With PBE0-D3(BJ)/SMD//B3LYP-D4 with 12 explicit outer waters, we obtain for [Cr(OH)(H₂O)₅]2+ = [Cr(OH)₂(H₂O)₄]+ + H+ (aqueous) (remark: the same calculation in ωB97M-V/SMD missed its lab check; the method's mean absolute error on like measurements is 2.2 log units) an ionisation constant pKa at 25 °C of 3.7.